Simulation summary

Zn₂Sn₂GeO₈ in C2/m, (100) face, 15.6 Å thin film / AM05 / ionization potential: 7.07 eV
ZnCrPO₅ in P1̄, neutral zinc vacancy defect, supercell of 32 atoms / r2SCAN+rVV10 / net spin magnetic moment per cell: 0.001 Bohr magnetons / largest atomic spin magnetic moment: 2.427 Bohr magnetons
Ta2MoZn2 in P4/mbm / PET-OMAD-S (machine-learned potential) / volume per atom: 15.3 Å³/atom
Zr₄RhGa in I422, (100) face, 16.6 Å thin film / DFT-HSE06 / E_vac − E_F: 3.31 eV
Ga2B5N6As in Cm, neutral B vacancy (site 3 of 5), 42-atom cell / DFT-r2SCAN / mean outward relaxation of the nearest neighbours around the defect: 0.267 angstrom / max. displacement of host atoms: 0.305 angstrom
Ta4Pt5Zn in P4/mmm, (101) surface, 8.3 Å film / DFT-HSE06 / computed electronic band gap: 0.00 eV
CsRbLi2Cd2Te4 in C222 / DFT-HSE06 / average electron effective mass: 0.19 m0
Mg₁₅Sb in P6̄m2, neutral magnesium vacancy defect (site 2 of 5), supercell of 48 atoms / DFT-PBEsol / electronic DOS in a window of about ±0.4 eV centered on the Fermi energy: 0.415 states/eV per atom
Se₂S in P2₁, arsenic-for-selenium substitution (site 2 of 2), 1 out of 24 / r2SCAN+D3(BJ) / net spin magnetic moment per cell: 1 Bohr magnetons / largest atomic spin magnetic moment: 0.330 Bohr magnetons
Pd4Au4Bi in I4/mmm / DFT-PBEsol / C33: 191.8 GPa / C44: 44.42 GPa / isotropic Poisson ratio (VRH): 0.404 / v_L (polycrystal): 3.665 km s⁻¹ / shear sound speed (polycrystalline): 1.470 km s⁻¹ / Debye temperature Θ_D from the average sound velocity: 194.1 K
alpha-Ga₂O₃ in R3̄c, hydrogen-for-oxygen substitution, 1 out of 24 / MACE-MPA-0 (machine-learned potential) / substitutional energy: 3.83 eV
HfRuGa₅ in P4/mmm, titanium-for-hafnium substitution, 1 out of 4 / OFR2 (remark: doubtful: it includes the strain energy of another functional's geometry) / substitutional energy: 0.33 eV
BaSiTe₃ in P1̄, (100) face, 22.6 Å thin film / DFT-HSE06 / ionization potential: 5.08 eV
WSnS₄ in Cm, two-dimensional (2D) nanosheet, 3-layer slab / rMS-RPBEl / E_vac − E_F: 5.77 eV
cotunnite-type MnF2 in Pnma, (001) surface, 6.9 Å film / DFT-r2SCAN (remark: not the ground state; doubtful: the cells may differ in a second way, such as a distortion that only some of them made, so their differences needn't come from the stated change) / computed electronic band gap: 2.63 eV; vs experimental value: bulk MnF2 (rutile, P42/mnm): band gap = 9.0 eV
Cs₂In₂As₂O in C2/m, (010) face, 4.3 Å thin film / DFT-PBEsol / computed electronic band gap: 0.72 eV